DFT results

Formula; Symmetry; System; Theory; Substitution energy [eV]
BaNb7O9; P4/mmm; Zr substituting for Nb (site 3 of 3), 1 in 14; HSE06; -0.8